DFT (LDA) gives an atomically thin sheet of MoTe2 (parallel-stacked bilayer, Te on top of Te) an electron affinity of 4.03 eV.
PBE+D3(BJ) predicts that an atomically thin sheet of BiSbSe2Te (bilayer, 180° twist, Se on top of Sb) has an electron affinity of 4.67 eV.
rev-vdW-DF2 predicts that an atomically thin sheet of WTe2 (bilayer, parallel stacking, Te above a hollow site) (remark: doubtful) has an electron affinity of 3.84 eV.
rVV10 gives an atomically thin sheet of GaSe (parallel-stacked bilayer, Se on top of Se) an electron affinity of 4.21 eV.
PBE+D3(BJ) predicts that an atomically thin sheet of ordered InSe0.5S0.5 (bilayer, 180° twist, Se on top of In) (remark: doubtful) has an electron affinity of 4.84 eV.
vdW-DF-C09 predicts that a sheet of MoSSe (two layers, parallel, S over Mo) (remark: doubtful) has an electron affinity of 3.79 eV.
r²SCAN+D3(BJ) gives an atomically thin sheet of BiSbSTe2 (180°-twisted bilayer, Te-on-Te stacking) (remark: doubtful) an electron affinity of 5.50 eV.
DFT (LDA) gives an atomically thin sheet of InTe (bilayer, parallel stacking, Te over In) (remark: doubtful) an electron affinity of 4.23 eV.
HSEsol gives a sheet of InGaSeTe (remark: doubtful) an electron affinity of 4.00 eV.
PBE+D3(BJ) gives an atomically thin sheet of ordered In0.5Ga0.5Se (bilayer, parallel stacking, Se above a hollow site) (remark: doubtful) an electron affinity of 4.72 eV.
DFT (r2SCAN) gives an atomically thin sheet of ScBiSe2Te (bilayer, twist angle 180°, Te above subsurface Se) (remark: doubtful) an electron affinity of 6.47 eV.
hybrid DFT (HSE06) gives an atomically thin sheet of MoS2 (bilayer, parallel stacking, S above a hollow site) (remark: doubtful) an electron affinity of 3.96 eV.